Calculated properties

compound; case; method; remark; result
an O vacancy with added H near the interface of amorphous HfO2 on amorphous InGaZn4O7; 2.7 Å into the amorphous InGaZn4O7 from interface 1; r2SCAN meta-GGA; "one site in one model; includes a wider rearrangement of the stack; a lower structure may be missing; the passivant doesn't stay bonded at the defect; not checked against measurements"; "binding energy (positive if bound) relative to a free H atom (Fermi level at the VBM of amorphous InGaZn4O7) 4.29 eV; binding energy (positive if bound) relative to a free H atom (Fermi level at mid-gap of amorphous InGaZn4O7) 3.63 eV; binding energy (positive if bound) relative to a free H atom (Fermi level at the CBM of amorphous InGaZn4O7) 2.97 eV"
substitutional C on the Si site with added H near the SiO₂/4H-SiC{0001} interface; 4H-SiC(0001) Si-face/SiO₂, interface no. 1, 5.8 Å on the semiconductor side; HISS; "one site in one model; the passivant doesn't stay bonded at the defect; not checked against measurements"; "binding energy (positive if bound) relative to a free H atom (charge +1 before and after) 3.62 eV; binding energy (positive if bound) relative to a free H atom (charge 0 before and after) 2.05 eV; binding energy (positive if bound) relative to a free H atom (Fermi level at the VBM of 4H-SiC) 3.62 eV; binding energy (positive if bound) relative to a free H atom (Fermi level at mid-gap of 4H-SiC) 2.05 eV"
an O vacancy with added H near the interface of amorphous Al2O3 on amorphous InGaZnO4; 2.0 Å into the amorphous Al2O3 from interface 2; r2SCAN meta-GGA; "one site in one model; not checked against measurements"; binding energy (positive if bound) relative to a free H atom (charge +1 before and after) 4.17 eV
O vacancy with added H near the interface of SiO2 on Si(001) (model 2); 0.8 Å from interface 1 on the Si side; r2SCAN meta-GGA; "one site in one model; the passivant doesn't stay bonded at the defect; includes a wider rearrangement of the stack; not checked against measurements"; "binding energy (positive if bound) relative to a free H atom (charge 0 before and after) 1.85 eV; binding energy (positive if bound) relative to a free H atom (Fermi level at mid-gap of Si) 1.85 eV; binding energy (positive if bound) relative to a free H atom (Fermi level at the CBM of Si) 1.95 eV"